Task: estimate the PBEsol on HSE06 geometries result for W on Hf's site in HfO2 (Pca21) (charge 0, spin 1, about C1 symmetry, nucleus: O with 1 W at 2.09 Å and 3 Hf at 2.13 to 2.25 Å, 2.09 Å from the atom with the most spin) (remark: the electron may be partly the host's own).
Answer: ¹⁷O hyperfine coupling (Axx + Ayy + Azz)/3 1.32 MHz, anisotropic ¹⁷O hyperfine coupling constant b (A∥ = a + 2b) 2.46 MHz, ¹⁷O quadrupolar coupling constant CQ -2.62 MHz and net unpaired spin inside the atomic Voronoi polyhedron 0.065 electrons

Q: What does DD-PBE0 on HSE06 geometries give for the oxygen–sulfur complex (O(i)–S(O)) in alpha-quartz SiO2 (P3221) (charge +1, spin 1/2, about C1 symmetry, nucleus: O with 2 Si at 1.61 to 1.62 Å, 2.98 Å from the atom with the most spin)?
A: The ¹⁷O hyperfine coupling (Axx + Ayy + Azz)/3 is -6.06 MHz, the anisotropic ¹⁷O hyperfine coupling constant b (A∥ = a + 2b) is -2.55 MHz, the ¹⁷O quadrupolar coupling constant CQ is -5.43 MHz and the net unpaired spin inside the atomic Voronoi polyhedron is 0.015 electrons.

Task: estimate the HSE06 result for the tantalum interstitial in alpha-Al2O3 (charge +1, spin 1, about S6 symmetry, nucleus: O with 4 Al at 1.82 to 1.98 Å, 4.48 Å from the atom with the most spin, mean of 6 alike).
Answer: ¹⁷O hyperfine coupling (Axx + Ayy + Azz)/3 -0.53 MHz, anisotropic ¹⁷O hyperfine coupling constant b (A∥ = a + 2b) -0.16 MHz, ¹⁷O quadrupolar coupling constant CQ 2.19 MHz, EFG asymmetry parameter η 0.76 and net unpaired spin inside the atomic Voronoi polyhedron 0.001 electrons

Q: What does HSE06 give for the magnesium–carbon complex (Mg(Zr)–C(O)) in m-ZrO2 (charge -1, spin 1/2, on the O site with 3 Zr at a mean 2.09 Å, about C1 symmetry, nucleus: O with 3 Zr at 2.04 to 2.13 Å, 2.81 Å from the atom with the most spin) (remark: this charge is never the stable one)?
A: The ¹⁷O hyperfine coupling (Axx + Ayy + Azz)/3 is -4.47 MHz, the anisotropic ¹⁷O hyperfine coupling constant b (A∥ = a + 2b) is -1.41 MHz, the net unpaired spin inside the atomic Voronoi polyhedron is 0.008 electrons, the s-projected spin magnetization within the atom's PAW sphere is 0.001 electrons and the atomic p spin population ρp (PAW sphere) is 0.005 electrons.

Q: What does r²SCAN on HSE06 geometries give for the zinc–iron complex (Zn(Ga)–Fe(Ga)) in β-Ga2O3 (C2/m) (charge 0, spin 2, on the Ga site with 4 O at a mean 1.84 Å and the Ga site with 6 O at a mean 2.00 Å, about C1 symmetry, nucleus: O with 3 Ga at 1.88 to 2.12 Å and 1 Fe at 1.99 Å, 1.99 Å from the atom with the most spin) (remark: in a test radical the isotropic part was over 25% off the all-electron value)?
A: The ¹⁷O hyperfine coupling (Axx + Ayy + Azz)/3 is -9.57 MHz and the anisotropic ¹⁷O hyperfine coupling constant b (A∥ = a + 2b) is -1.58 MHz.

Q: What does PBEsol on HSE06 geometries give for the vacancy–boron complex (V(Mg)–B(Mg)) in MgO (Fm-3m) (charge 0, spin 1/2, about Cs symmetry, nucleus: O with 6 Mg at 2.08 to 2.14 Å, 2.95 Å from the atom with the most spin, mean of 2 alike) (remark: HSE06, which gave the structure, may spread the hole too far)?
A: The ¹⁷O hyperfine coupling (Axx + Ayy + Azz)/3 is -2.04 MHz, the anisotropic ¹⁷O hyperfine coupling constant b (A∥ = a + 2b) is -6.96 MHz, the ¹⁷O quadrupolar coupling constant CQ is -0.79 MHz and the net unpaired spin inside the atomic Voronoi polyhedron is 0.043 electrons.

Task: estimate the DD-PBE0 on HSE06 geometries result for the phosphorus–fluorine complex (P(Si)–F(O)) in HfSiO4 (I41/amd) (charge -1, spin 1/2, about C1 symmetry, nucleus: O with 1 Si at 1.66 Å and 2 Hf at 2.11 to 2.12 Å, 2.71 Å from the atom with the most spin) (remark: this charge is never the stable one).
Answer: ¹⁷O hyperfine coupling (Axx + Ayy + Azz)/3 -15.4 MHz, anisotropic ¹⁷O hyperfine coupling constant b (A∥ = a + 2b) -1.83 MHz, ¹⁷O quadrupolar coupling constant CQ -2.44 MHz and net unpaired spin inside the atomic Voronoi polyhedron 0.012 electrons

Q: What does HSE06 give for the titanium–gallium complex (Ti(Hf)–Ga(Hf)) in ordered Hf0.5Zr0.5O2 (Pc) (polar orthorhombic phase, Hf and Zr in alternate (001) planes, charge 0, spin 1/2, about C1 symmetry, nucleus: O with 2 Hf at 2.06 to 2.13 Å and 1 Zr at 2.17 Å, 4.77 Å from the atom with the most spin) (remark: a lower, rearranged state exists)?
A: The ¹⁷O hyperfine coupling (Axx + Ayy + Azz)/3 is -5.54 MHz, the anisotropic ¹⁷O hyperfine coupling constant b (A∥ = a + 2b) is -5.00 MHz, the ¹⁷O quadrupolar coupling constant CQ is 1.16 MHz, the EFG asymmetry parameter η is 0.56, the net unpaired spin inside the atomic Voronoi polyhedron is 0.028 electrons and the s-projected spin magnetization within the atom's PAW sphere is 0.001 electrons.

Q: What does HSE06 give for the silicon–gallium complex (Si(Ge)–Ga(Ge)) in argutite (GeO2) (charge +1, spin 1, about Cs symmetry, nucleus: O with 1 Si at 1.83 Å and 2 Ge at 1.92 Å, 4.86 Å from the atom with the most spin, mean of 2 alike)?
A: The ¹⁷O hyperfine coupling (Axx + Ayy + Azz)/3 is -5.19 MHz, the anisotropic ¹⁷O hyperfine coupling constant b (A∥ = a + 2b) is -5.23 MHz, the ¹⁷O quadrupolar coupling constant CQ is 7.22 MHz, the EFG asymmetry parameter η is 0.17, the net unpaired spin inside the atomic Voronoi polyhedron is 0.057 electrons and the s-projected spin magnetization within the atom's PAW sphere is 0.002 electrons.

Task: estimate the HSE06 result for the silicon vacancy in ZrSiO4 (I41/amd) (charge 0, spin 1, about C1 symmetry, nucleus: O with 2 Zr at 1.97 Å, 2.44 Å from the atom with the most spin) (remark: a lower, rearranged state exists; the state is in doubt).
Answer: ¹⁷O hyperfine coupling (Axx + Ayy + Azz)/3 -4.96 MHz, anisotropic ¹⁷O hyperfine coupling constant b (A∥ = a + 2b) -3.28 MHz, ¹⁷O quadrupolar coupling constant CQ -0.85 MHz, EFG asymmetry parameter η 0.39, net unpaired spin inside the atomic Voronoi polyhedron 0.038 electrons and s-projected spin magnetization within the atom's PAW sphere 0.002 electrons